Computed values

r2SCAN+U predicts that a tetragonal BaYFe$_{2}$O$_{5}$(112) slab in #123 (outermost layer Fe, subsurface 2 O) has an out-of-plane displacement of outer iron atoms (positive away from the slab centre) of -0.48 Å.
r2SCAN+rVV10 gives a hexagonal CaAs(10$\bar{1}$0) slab in #189 (outermost layer Ca, subsurface 2 As, Ca and Ca$_{2}$As$_{2}$) an out-of-plane displacement of outer calcium atoms (positive away from the slab centre) of -0.21 Å.
r2SCAN+rVV10 gives the (100) surface of Ba4O3 in P-43m (ending in half a plane of O over 2 Ba) an out-of-plane displacement of outer oxygen atoms (positive away from the slab centre) of -2.57 Å.
r2SCAN+rVV10 gives a monoclinic PdSiSe$_{3}$(100) slab in #12 (outermost layer Se, subsurface Se and Pd) an out-of-plane displacement of outer selenium atoms (positive away from the slab centre) of 0.00 Å.
r2SCAN+rVV10 gives a monoclinic boron trisulfide(101) slab in #14 (outermost layer S (out of BS), subsurface B (out of BS), S, BS, B$_{4}$S$_{6}$, BS, S, BS, BS and S) an out-of-plane displacement of outer sulfur atoms (positive away from the slab centre) of -0.03 Å.
r²SCAN gives a hexagonal Cs$_{2}$NaC$_{6}$N$_{9}$(10$\bar{1}$0) slab in #176 (outermost layer N, subsurface Cs$_{2}$C$_{2}$N$_{2}$) an out-of-plane displacement of outer nitrogen atoms (positive away from the slab centre) of 0.05 Å.
r²SCAN predicts that the (01-12) surface of Ba4BiO6 in R-3c (ending in half a plane of Bi over O) has an out-of-plane displacement of outer bismuth atoms (positive away from the slab centre) of 0.15 Å.
r²SCAN gives a hexagonal Sc$_{5}$Si$_{3}$(0001) slab in #193 (outermost layer a half-occupied layer of Sc, subsurface Sc$_{3}$Si$_{3}$) an out-of-plane displacement of outer scandium atoms (positive away from the slab centre) of -0.12 Å.
r²SCAN predicts that an orthorhombic Sr$_{3}$Cu$_{2}$O$_{5}$(001) slab in #71 (outermost layer O, subsurface Sr) has an out-of-plane displacement of outer oxygen atoms (positive away from the slab centre) of -0.01 Å.
r²SCAN gives a cubic GeV$_{4}$S$_{8}$(210) slab (outermost layer S (out of VS), subsurface S (out of 3 S), V, 2 S (out of 3 S), V (out of VS) and Ge) an out-of-plane displacement of outer sulfur atoms (positive away from the slab centre) of -0.04 Å.
r²SCAN gives a tetragonal CaNi$_{4}$Sn$_{2}$(101) slab in #140 (outermost layer Ni, subsurface Sn) an out-of-plane displacement of outer nickel atoms (positive away from the slab centre) of -0.31 Å.
r²SCAN gives a trigonal CaBe$_{2}$As$_{2}$(0001) slab in #164 (outermost layer Be, subsurface As) an out-of-plane displacement of outer beryllium atoms (positive away from the slab centre) of -0.29 Å.